Simulation summary

Zr$_{2}$N$_{2}$O [C2/m], (010) surface plane, 8.5 Å film by HSE06 => calculated direct band gap 2.530 eV
potassium calcium arsenide (KCaAs) [P4/nmm] by PBEsol => E$_{form}$ -0.8 eV/atom
Ag2Al [Cm], neutral Al vacancy (site 1 of 2), 36-atom cell by r²SCAN => electronic DOS in a window of about ±0.4 eV centered on the Fermi energy 0.274 states/eV per atom
intermetallic BaZnSn$_{2}$ [C2/c], Ag$_{\mathrm{Zn}}$, 1 in 8 by r2SCAN+D3(BJ) => substitution energy E$_{sub}$ 0.0 eV
intermetallic Ti$_{3}$MoCo$_{2}$ [Cmmm] by PET-OMat-S (machine-learned potential) => mean atomic volume 14 Å3/atom
Mg3Au2In [Pmc21], neutral In vacancy, 24-atom cell by HSE06 => electronic DOS in a window of about ±0.4 eV centered on the Fermi energy 0.290 states/eV per atom
In$_{2}$Ga$_{2}$S$_{3}$Se [Cm], two-dimensional crystal, 2 layers by SCAN (remark: doubtful) => CBM depth below vacuum 4.4 eV
hafnium aluminum nitride (Hf$_{6}$Al$_{2}$N) [Fm$\bar{3}$m] by HSE06 (remark: doubtful: it includes the strain energy of another functional's geometry) => E$_{form}$ -0.6 eV/atom
alpha-SnS [Pnma], Se$_{\mathrm{Sn}}$, 1 in 16 by HSE06 => lattice constant a 11.33 Å, unit-cell edge length b 3.840 Å, cell length c 4.816 Å, average distance from the dopant site to its 3 nearest neighbors 2.473 Å, change in average atomic volume 3.364 %
strontium gold tin sulfide (SrAu$_{2}$SnS$_{4}$) [I222], (100) surface plane, 12.9 Å film by HSE06 => calculated energy band gap 2.4 eV
InGa$_{2}$AlP$_{2}$As$_{2}$ [Fmm2] by r²SCAN => speed of sound (shear waves, polycrystal) 3.160 km/s, θ$_{D}$ from the mean sound velocity 368.6 K
yttrium vanadium oxide (Y$_{6}$VO$_{12}$) [R$\bar{3}$], Li$_{\mathrm{i}}^{0}$, 38-atom cell by PBEsol => electronic DOS in a window of about ±0.4 eV centered on the Fermi energy 0.455 states/eV per atom, degree of spin polarisation around E$_{F}$ -9.28 %, total spin moment per cell 0.826 Bohr magnetons, highest spin magnetic moment among all atomic sites 0.082 Bohr magnetons